crystal, system, functional, remark, "log10 of the net turnover frequency in s⁻¹ at 250 °C, neglecting competing reactions", "log10 of the net turnover frequency in s⁻¹ at 400 °C, neglecting competing reactions", "log10 of the net turnover frequency in s⁻¹ at 550 °C, neglecting competing reactions"
amorphous SiO2 with 4.1 OH/nm², "reaction [CHO2]* + MoO2Cl2 → Cl* + [CHO2]MoO2Cl at a full inhibitor layer of HCOOH (bound by HCOOH + OH* → CHO2* + H2O; 4.1 per nm²), 1.45 nm² periodic slab, gas held at 10 Pa", transition-state theory on optB88-vdW//r2SCAN+rVV10, not checked against measurements; an unconfirmed saddle; one patch of a glass that a learned potential made; the slab has a lower form; with estimated vibrations, -9.5, -7.5, -6.1